Computed values

AlLa2OSr [P4/mmm, tetragonal]
functional: r2SCAN+rVV10
states at the Fermi level: 0.40 per eV per atom

TaNi2B4 [Immm]
functional: r2SCAN meta-GGA
states at the Fermi level: 0.38 per eV per atom

CaGe3Ta [P63/mmc, hexagonal]
functional: r2SCAN meta-GGA
resistivity times mean free path along worst axis: 31.8 ×10⁻¹⁶ Ω m²

In3AlSb4 [P-43m]
functional: GW (G₀W₀@r2SCAN)
computed least direct gap: 0.81 eV
quasiparticle weight at valence top: 0.76
quasiparticle weight at conduction bottom: 0.78
computed band gap with spin-orbit coupling: 0.59 eV
computed least direct gap with spin-orbit coupling: 0.59 eV

As2Cr3Fe3Si [P-62m, hexagonal]
functional: r2SCAN meta-GGA
volume: 13.2 Å³/atom

Ca8AuIn2 [C2/m]
functional: r2SCAN meta-GGA
formation energy: -0.43 eV/atom

AsCo2Ge [P21/c, monoclinic]
functional: r2SCAN meta-GGA
mean Bader charge (Co): 0.01 e
mean Bader charge (Ge): 0.16 e
mean Bader charge (As): -0.19 e

K6P4W [P63mc, hexagonal]
functional: r2SCAN+rVV10
electrons per atom (filled shells, K 3p): 6.0
band centre from the valence band top (filled shells, K 3p): -14.32 eV
electrons per atom (filled shells, W 5d): 4.8
electrons per atom (filled shells, P 3p): 4.3
band centre from the valence band top (filled shells, P 3p): -1.36 eV

C28H12F4N4O2S2 [P-1]
functional: r2SCAN+rVV10
shear modulus: 7.2 GPa
Young's modulus: 18.5 GPa
Poisson ratio: 0.28
density: 1.71 g/cm³
hydrostatic bulk modulus: 13.6 GPa
universal anisotropy index: 2.8

Ga2PtTi [Cmcm, orthorhombic]
functional: r2SCAN meta-GGA
interband ε2 (0.5 eV): 24
interband ε2 (0.75 eV): 21
interband ε2 (1 eV): 24
interband ε2 (1.25 eV): 26
interband ε2 (1.5 eV): 28
interband ε2 (2 eV): 23

black sodalite (Al3Na4O12Si3)
functional: r2SCAN meta-GGA
mean Bader basin volume (Na): 11.9 Å³
mean Bader basin volume (Al): 3.5 Å³
mean Bader basin volume (Si): 2.8 Å³
mean Bader basin volume (O): 20.3 Å³

HgMnTe2 [R3m, rhombohedral]
functional: r2SCAN+rVV10
states at the Fermi level per eV per atom of its element (Hg 5d): 0.009
states at the Fermi level per eV per atom of its element (Mn 3d): 0.27
states at the Fermi level per eV per atom of its element (Te 5s): 0.009
states at the Fermi level per eV per atom of its element (Te 5p): 0.53

BaGa2Pt2 [P4/nmm, tetragonal]
functional: r2SCAN meta-GGA
electrons per atom (filled shells, Ba 5p): 5.9
band centre from the Fermi level (filled shells, Ba 5p): -13.29 eV
electrons per atom (filled shells, Pt 5d): 9.1
band centre from the Fermi level (filled shells, Pt 5d): -3.33 eV
electrons per atom (filled shells, Ga 4s): 1.4
band centre from the Fermi level (filled shells, Ga 4s): -6.43 eV

Pt2S3 [R-3m, rhombohedral]
functional: r2SCAN+rVV10
permittivity at 633 nm (ε1): 8.0
permittivity at 633 nm (ε2): 20

Bi7LaO24Ti6 [P1, triclinic]
functional: r2SCAN meta-GGA
formation energy: -2.47 eV/atom

BZr2 [R-3m, rhombohedral]
functional: r2SCAN meta-GGA
computed band gap: 0.00 eV

AgIn6Sn [P-1]
functional: r2SCAN meta-GGA
nearest neighbours (Ag–In): 2.85 Å
nearest neighbours (In–Sn): 3.00 Å

Pd6ZnSb2 [P-62m]
functional: r2SCAN meta-GGA
wavelength (dip in reflectance): 720 nm
reflectance (dip in reflectance): 52 %

Cl3GaSn [R-3, rhombohedral]
functional: r2SCAN+rVV10 shifted to the HSE06 gap
onset of direct absorption at 1 per μm: 3.92 eV
computed onset above band gap: 0.15 eV
onset of direct absorption at 10 per μm: 4.21 eV
direct absorption at 589 nm: 0.00 per μm
efficiency of an ideal solar cell 0.5 μm thick by direct absorption: 0.1 %

FeGeMnRu [F-43m, cubic]
functional: r2SCAN meta-GGA
largest spin moment within a sphere: 3.26 μB

Cl6CrGaIn2 [R-3, rhombohedral]
functional: r2SCAN+U+rVV10 shifted to the HSE06 gap
computed onset above band gap: 0.31 eV
onset of direct absorption at 10 per μm: 3.04 eV
direct absorption at 589 nm: 0.00 per μm
efficiency of an ideal solar cell 0.5 μm thick by direct absorption: 7.0 %

BaGa4Pd4 [I4/m, tetragonal]
functional: r2SCAN meta-GGA
interband ε2 (3 eV): 6.9
interband ε2 (5 eV): 6.1

NaFeAs2O7 [C2]
functional: r2SCAN+U
magnetic moment: 0.00 μB/atom

FeNi3Zn2 [P4/mmm, tetragonal]
functional: r2SCAN meta-GGA
bulk modulus: 170 GPa